the surface reaction MoOBr_ads → MoO_ads + Br_ads on single-crystal Mo(110) was studied in rev-vdW-DF2, where its stretched Mo-Br bond length in the TS geometry (bond breaking) equals 3.33 Å, its imaginary frequency of the transition state (magnitude, rigid slab) equals 54 1/cm, its net Bader charge of the adsorbate at the transition state equals -1.31 e and its ZPVE correction to the forward barrier height equals -0.01 eV.

Within rev-vdW-DF2, bond cleavage in MoO2Br* yielding MoO2* and Br* on the Mo/N-terminated (001) facet of β-phase Mo2N (remark: the barrier may be too low, as DFT didn't follow the whole path) is found to have a stretched Mo-Br bond length in the TS geometry (bond breaking) of 3.43 Å, an imaginary frequency of the transition state (magnitude, rigid slab) of 57 1/cm, a net Bader charge of the adsorbate at the transition state of -1.27 e and a ZPVE correction to the forward barrier height of -0.02 eV.